Simulation summary

Compound  Space group  Case  Functional  Computed band gap Eg [eV]
MgMo₂O₄  Fd3̄m  external pressure of 9 GPa  HSE06  0.00